r2SCAN run on Ca₂OF₂ in Cmmm, under 1.5 GPa finished: distance from calcium to the furthest atom in its first coordination sphere = 2.437 angstrom, volume change = -2.573 %
LAK run on AlIn₂Sb₃ in P3m1, -2% [11-20] uniaxial strain finished: volume per atom = 34.8 Å3/atom